compound	symmetry	case	functional	remark	result
elementary step CH3CH(CH3)OH* ⟶ CH3C(CH3)OH* + H* on a Ru(0001) surface precovered with 2,4-dimethylpentadienyl (C7H11) at 1.3 nm⁻²	-	1.59 nm² cell, dmpd: 2,4-dimethylpentadienyl	rev-vdW-DF2	this method missed its lab check on clean surfaces' barriers; any barrier to entering the layer is left out	energy of the transition state relative to the gas-phase reactant 0.05 eV
Co	P6_3/mmc	isolated [10-10] wire in vacuum, 1.19 nm in diameter,, longitudinal transport at 300 K, 46 atoms per period	PBEsol	not checked against measurements; a lower magnetic state may have been missed	ballistic conductance (Fermi level shifted by -0.2 eV) 12.4 G₀; ballistic conductance (Fermi level shifted by -0.1 eV) 12.4 G₀; ballistic conductance (Fermi level shifted by +0.1 eV) 12.6 G₀; ballistic conductance (Fermi level shifted by +0.2 eV) 11.4 G₀
amorphous In-Zn oxide (In:Zn = 5:1)	-	O atom (bonded to 4 In; 3.94 Å from the defect) at interstitial H (charge -1; as a hydroxyl; nearest metals Zn at 2.4 Å, In at 2.6 Å, In at 2.6 Å, In at 2.7 Å and In at 2.9 Å)	r2SCAN	not checked against measurements; a learned potential made the glass; metals trap two of the electrons, and in HSE06 such forms are almost never as stable as charge +1; includes a lasting rearrangement of the glass; without the cell's charged background, about 0.2 eV higher per unit of positive charge; with the core hole its sign may differ	initial-state O 1s binding-energy shift (relative to its element's mean in the defect-free film) 0.48 eV; initial-state O 1s binding-energy shift (relative to the same atom without the defect) 0.16 eV
amorphous form of Ga2O3	-	O atom (bonded to 3 Ga; 3.10 Å from the defect) at interstitial H (charge +1; as a hydroxyl; nearest metals Ga at 2.4 Å, Ga at 2.5 Å, Ga at 3.0 Å, Ga at 3.1 Å and Ga at 3.2 Å)	r2SCAN	such values missed their lab check; a learned potential made the glass	quadrupole coupling C_Q of ¹⁷O 4.36 MHz; field-gradient asymmetry η 0.56
MoCl5 on clean Si0.5Ge0.5(100)-p(2×2) with buckled dimers	-	coverage 0.82 per nm², reacted: split into MoCl3 (on Ge and Si) and 2 × Cl (on Si), 2 Mo-Cl bonds opened	RPBE-D3//r2SCAN+rVV10	the same calculation in r2SCAN+rVV10 missed its lab check; one random arrangement of the alloy; other products may be lower	reactive adsorption energy from the gas (negative if exothermic) -3.84 eV
α-cristobalite SiO2(101) with a single-silanol surface concentration of 4.9 × 10¹⁴ cm⁻²	-	reaction O-SiH2I* + N2O → O-SiHI(OH)* + N2 (oxidant's insertion; following O-H* + SiH2I2 → O-SiH2I* + HI; the grafted Si is bonded to one O of the surface), 1.63 nm² surface cell	transition-state theory on HSE06-D3(BJ)//r2SCAN+rVV10 with a CCSD(T) cluster correction	not checked against measurements	log10 of the rate constant of crossing the barrier in s⁻¹ (from the adsorbed state, 300 °C) -4.8; log10 of the rate constant of crossing the barrier in s⁻¹ (from the adsorbed state, 400 °C) -2.2
SiC	P63mc	W on Si's site at the Si core of the basal 90° Shockley partial, 4H polytype, Burgers vector 1/3⟨1-100⟩, line along ⟨11-20⟩, glide plane (0001), core structure: glide set, with the single-period reconstruction, one defect per 12.3 Å of line	HSE06 on r2SCAN geometries	the same calculation in r2SCAN missed its lab check in Si	binding energy to the dislocation (positive if they attract, Fermi level 0.76 eV above the valence band) 0.75 eV; binding energy to the dislocation (positive if they attract, Fermi level 2.61 eV above the valence band) 1.65 eV
gas-phase abstraction reaction of RhCl(CO)2 with GeH3 to give Rh(CO)2 and GeH3Cl	-	-	ωB97M-V//ωB97X-D3(BJ)	this method missed its lab check on transition metals' reaction enthalpies	reaction enthalpy at 298 K -56.2 kJ/mol; Gibbs energy of reaction at 100 °C and 1 bar -53.3 kJ/mol; Gibbs energy of reaction at 200 °C and 1 bar -52.4 kJ/mol; Gibbs energy of reaction at 300 °C and 1 bar -51.5 kJ/mol; Gibbs energy of reaction at 400 °C and 1 bar -50.6 kJ/mol
intragranular diffusion of Sn in bulk Mo	-	-	RPBE	the same calculation in r2SCAN missed its lab check	activation energy including any defect formation 3.72 eV
EtSH adsorbed on bare α-Al2O3(1-102)	-	coverage 0.82 per nm², reacted: split into C2H5S (on Al) and H (on O), 1 S-H bond opened	HSE06-D3//r2SCAN+rVV10	not checked against measurements; other products may be lower	reactive adsorption energy from the gas (negative if exothermic) -1.69 eV
ordered Hf0.5Zr0.5O2	Pc	Sr-on-Hf substitution neighboring a Ti-on-Hf substitution, polar orthorhombic phase, Hf and Zr in alternate (001) planes, charge -1, spin 1/2, about C1 symmetry, nucleus: Sr with 8 O at 2.33 to 3.02 Å, part of the defect, 2.33 Å from the atom with the most spin	HSE06	this charge is never the stable one	net spin on the atom (in its Voronoi cell) 0.021 electrons; net s spin on the atom (in its PAW sphere) 0.007 electrons; net p spin on the atom (in its PAW sphere) 0.012 electrons; net d spin on the atom (in its PAW sphere) 0.013 electrons; net f spin on the atom (in its PAW sphere) 0.003 electrons
a-InZnO (In:Zn = 1:5)	-	Zn atom (bonded to 4 O at 1.92 to 2.07 Å) (the higher in coupling of 2 such), melt-quench model no. 6, without defects	HSE06 on r2SCAN geometries	such values missed their lab check; a learned potential made the glass	quadrupole coupling C_Q of ⁶⁷Zn 25.9 MHz